Simulation summary

Within r2SCAN, La₃NiWO₆S₃ [P6₃/m] is found to have an abs(m_spin) on Ni (SOC) of 0.69 μ_B and a net spin magnetisation including spin-orbit coupling of 1.00 μB per formula unit. Within r2SCAN, Pb₅Cu(SeO₃)₄Cl₄ [C2/c] is found to have an abs(m_spin) on Cu (SOC) of 0.68 μ_B. CrRuSb₆ [C2/m] was studied in r2SCAN+rVV10, where its abs(m_spin) on Cr (SOC) equals 3.12 μ_B and its net spin magnetisation including spin-orbit coupling equals 3.25 μB per formula unit. Sr2Ag3US6 [C2/m] was studied in r2SCAN, where its abs(m_spin) on U (SOC) equals 1.12 μ_B. NaTlMnI₆ [P312] was studied in r2SCAN+U+rVV10, where its abs(m_spin) on Mn (SOC) equals 4.58 μ_B. MnPt5Cu2 [I4/mmm] was studied in r2SCAN, where its abs(m_spin) on Mn (SOC) equals 4.06 μ_B and its net spin magnetisation including spin-orbit coupling equals 5.24 μB per formula unit. CrTa₂Se₂S₄ [R3m] was studied in r2SCAN+rVV10, where its abs(m_spin) on Cr (SOC) equals 2.17 μ_B and its abs(m_spin) on Ta (SOC) equals 0.26 μ_B. Within r2SCAN+U, K₂NiNp₃O₁₂ [P1̄] is found to have an abs(m_spin) on Ni (SOC) of 1.67 μ_B and a net spin magnetisation including spin-orbit coupling of 2.94 μB per formula unit. Within r2SCAN+U, CsGaUBr₆ [P3̄1c] is found to have an abs(m_spin) on U (SOC) of 1.86 μ_B and a net spin magnetisation including spin-orbit coupling of 1.90 μB per formula unit. Within r2SCAN, TaCo₄Ga₃ [I4/mmm] is found to have an abs(m_spin) on Co (SOC) of 0.84 μ_B and a net spin magnetisation including spin-orbit coupling of 2.70 μB per formula unit. PuBr₃ [C2/m] was studied in r2SCAN+rVV10, where its abs(m_spin) on Pu (SOC) equals 4.64 μ_B and its net spin magnetisation including spin-orbit coupling equals 4.85 μB per formula unit. BaPuO₂ [R3̄m] was studied in r2SCAN+U, where its abs(m_spin) on Pu (SOC) equals 4.30 μ_B. FrUSe3 [Pm-3m] was studied in r2SCAN+rVV10, where its abs(m_spin) on U (SOC) equals 1.22 μ_B. La5Re2O12 [C2/m] was studied in r2SCAN, where its abs(m_spin) on Re (SOC) equals 0.50 μ_B. Within r2SCAN, La₂CoSn₂ [C2/m] is found to have an abs(m_spin) on Co (SOC) of 1.73 μ_B. Within r2SCAN, AgHfGeO₅ [C2/c] is found to have an abs(m_spin) on Ag (SOC) of 0.43 μ_B.